r2SCAN+rVV10 run on intermetallic La2IrAg [No. 11] finished: near-Fermi-level density of states (DOS, window half-width ≈ 0.4 eV) = 0.698 states/eV per atom
HSE run on intermetallic TiPt6Pd [No. 123], at 15 GPa finished: computed bandgap = 0.00 eV
HSE run on BaSr2NbSn2O9 [P3m1] finished: average volume per atom = 14.0 Å³/atom
DFT-LDA run on SiGe7 [No. 115] finished: average volume per atom = 21.5 Å³/atom
SG4 run on TaRuCo [P63/mmc], at 3 GPa finished: lowest optical phonon frequency at Γ (imaginary shown as negative) = 90.84 cm^-1
SOGGA run on RhNiP [F-43m] finished: elastic Debye temperature θD = 420.1 K
r²SCAN run on intermetallic YMgAl [No. 74] finished: average volume per atom = 22.7 Å³/atom
GGA-PBEsol run on A15 Zr3Au [No. 223] finished: electron-phonon coupling constant λ = 0.679, conduction-electron mean free path at 300 K = 3.067 nm
MACE-MPA-0 (machine-learned potential) run on Sr4TiSnO8 (strontium titanium tin oxide) [No. 12] finished: Hill shear modulus = 60.13 GPa, E_Hill = 153.8 GPa, maximum phonon frequency at Γ (simulation cell) = 749.5 cm^-1, Poisson's ratio (Hill) = 0.279, longitudinal acoustic velocity (polycrystalline average) = 6.124 km s⁻¹, isotropic aggregate VS = 3.389 km s⁻¹
HSE run on Sr2ZrAlO6 (strontium zirconium aluminum oxide) [No. 225] finished: near-Fermi-level density of states (DOS, window half-width ≈ 0.2 eV) = 0.379 states/eV per atom
HSE run on intermetallic ScRuRhGa [No. 216] finished: ΔHf = -0.93 eV per atom
r²SCAN run on Na2SnGeCl6 [No. 146] finished: elastic Debye temperature θD = 130.4 K
GGA-PBEsol run on Cd4Zn2SeS3Te2 [No. 5], -3% biaxial strain in the (001) plane (remark: without LO-TO splitting) finished: ω_max(Γ) = 295 cm^-1
GGA-PBEsol run on LaRh2Si2N [I4/mmm], +3% biaxial strain in the (100) plane (remark: without LO-TO splitting) finished: ω_max(Γ) = 861 cm^-1
HSE run on Ti2NbC2Si [No. 186] finished: computed bandgap = 0.00 eV
GGA-PBEsol run on intermetallic Mg3Rh2PdIn3 [No. 189] finished: near-Fermi-level density of states (DOS, window half-width ≈ 0.2 eV) = 0.450 states/eV per atom, Hill shear modulus = 41.72 GPa, E_Hill = 110.3 GPa, C11 = 171.3 GPa, C12 = 85.96 GPa, C13 = 74.11 GPa